Calculated properties

Q: What does LDA give for Co4Ga (I4/m) (spins ferromagnetic) (remark: doubtful: it includes the strain energy of another functional's geometry)?
A: The formation energy per atom is -0.1 eV/atom.